Computed values

When monoclinic Nb₄Pt(100) surface in C2/m, #12 (t_film = 13.2 Å) is calculated with SOGGA (remark: doubtful: it includes the strain energy of another functional's geometry), the surface energy is 3.49 J/m2. We ran HSE12 on monoclinic Ca₂GaGeAs(010) surface in P2₁/m, #11 (t_film = 4.1 Å) (remark: doubtful: it includes the strain energy of another functional's geometry) and found that its surface energy is 0.65 J/m2. We ran EAM (force field) on tetragonal Zr₂AgAl(100) surface in I4/mmm, #139 (t_film = 8.6 Å) and found that its surface energy is 1.35 J/m2. When monoclinic MgTi₅N₆(010) surface in C2/m, #12 (t_film = 4.5 Å) is calculated with GGA-PBEsol, the surface energy is 3.60 J/m2. When the (010) surface of Ni3Si4 in C2/m (5.4 Å film) is calculated with AM05 (remark: doubtful: it includes the strain energy of another functional's geometry), the surface energy is 2.08 J/m2. We ran MACE-MPA-0 (machine-learned potential) on tetragonal Co₅CuGa₄(110) surface in P4/mmm, #123 (t_film = 6.0 Å) and found that its surface energy is 1.54 J/m2. We ran HSE on trigonal HfZrN(112̄0) surface in P3m1, #156 (t_film = 11.3 Å) (remark: doubtful: it includes the strain energy of another functional's geometry) and found that its surface energy is 2.19 J/m2. When orthorhombic PdNiGeSi(010) surface in Pmc2₁, #26 (t_film = 5.9 Å) is calculated with GGA-PBEsol, the surface energy is 1.82 J/m2. When monoclinic Sc₂Te₃(010) surface in P2₁/m, #11 (t_film = 8.1 Å) is calculated with HSE, the surface energy is 0.53 J/m2. We ran HSEsol+SOC on cubic CaLaPdAu(110) surface in F4̄3m, #216 (t_film = 10.2 Å) (remark: doubtful: it includes the strain energy of another functional's geometry) and found that its surface energy is 0.82 J/m2. We ran HISS on the (111) surface of K2Pt in Fm-3m (8.6 Å film) (remark: doubtful: it includes the strain energy of another functional's geometry) and found that its surface energy is 0.16 J/m2. We ran PET-OMat-S (machine-learned potential) on δ-Pd₂Al₃(101̄0) surface (t_film = 10.9 Å) and found that its surface energy is 1.65 J/m2. When hexagonal Hf₄InC₂As(112̄0) surface in P6̄m2, #187 (t_film = 5.0 Å) is calculated with r2SCAN+SOC (remark: doubtful: it includes the strain energy of another functional's geometry), the surface energy is 2.23 J/m2. When the (110) surface of Ti3Se4 in C2/m (13.3 Å film) is calculated with r²SCAN, the surface energy is 0.75 J/m2. We ran WC on cubic Se(111) surface in Pm3̄m, #221 (t_film = 6.4 Å) and found that its surface energy is 0.79 J/m2. When Se (P3121) is measured, the mean surface energy is 0.291 J/m² (sessile drop). We ran r2SCAN+SOC on tetragonal Hf₂PtSi₂(100) surface in P4/mbm, #127 (t_film = 9.5 Å) (remark: doubtful: it includes the strain energy of another functional's geometry) and found that its surface energy is 1.99 J/m2. When tetragonal ZrCoSi(100) surface in P4/nmm, #129 (t_film = 9.3 Å) is calculated with HSE (remark: doubtful: it includes the strain energy of another functional's geometry), the surface energy is 2.55 J/m2. When the (110) surface of ZrRuFeSn in F-43m (4.4 Å film) is calculated with r2SCAN+rVV10 (remark: doubtful: it includes the strain energy of another functional's geometry), the surface energy is 1.84 J/m2. When hexagonal Cu₇Zn₂(101̄0) surface in P6̄2m, #189 (t_film = 12.0 Å) is calculated with GAM (remark: doubtful: it includes the strain energy of another functional's geometry), the surface energy is 1.18 J/m2. When orthorhombic UPt(001) surface in Cmcm, #63 (t_film = 4.0 Å) is calculated with r²SCAN (remark: doubtful: it includes the strain energy of another functional's geometry), the surface energy is 1.32 J/m2. When the (11-20) surface of CoNiCu3 in R3m (5.0 Å film) is calculated with r²SCAN, the surface energy is 2.13 J/m2. When hexagonal Pd₂AsTe(112̄0) surface in P6̄m2, #187 (t_film = 9.9 Å) is calculated with WC (remark: doubtful: it includes the strain energy of another functional's geometry), the surface energy is 0.78 J/m2. We ran GGA-PBEsol on the (010) surface of LiO in Pnma (9.8 Å film) and found that its surface energy is 0.68 J/m2. We ran r2SCAN+rVV10 on tetragonal NiCu₄(101) surface in I4/mmm, #139 (t_film = 5.0 Å) (remark: doubtful: it includes the strain energy of another functional's geometry) and found that its surface energy is 2.33 J/m2.